| Crystal | Case | Functional | Remark | Quadrupole coupling C_Q of ¹⁷O [MHz] |
|---|---|---|---|---|
| amorphous InGaZnO$_{4}$ (a-InGaZnO$_{4}$) | O atom (bonded to 3 Ga and 1 Zn; 2.63 Å from the defect) at interstitial H (charge -1; as a hydroxyl; nearest metals Ga at 2.3 Å, Ga at 2.4 Å, Zn at 2.4 Å, In at 2.6 Å and Zn at 2.7 Å) | HSE06 on r2SCAN geometries | such values missed their lab check; a learned potential made the glass; it may ionize in a larger cell; metals trap two of the electrons, and in HSE06 such forms are almost never as stable as charge +1; includes a lasting rearrangement of the glass | 3.87 |